First-principles data

formula & space group & functional & remark & result \\
\hline
AgNO3 & R-3c & DFT-PBEsol & without LO-TO splitting & ω_max(Γ) 1289 cm^-1 \\
AgYOTe & R-3m & DFT-HSE06 & - & mass density 6.765 g cm⁻³; nearest-neighbor distance averaged over all atoms 2.479 angstrom; unit cell dimension a 4.124 angstrom; c lattice constant 34.03 angstrom; average distance from the Te site to its 10 nearest neighbors 3.153 angstrom \\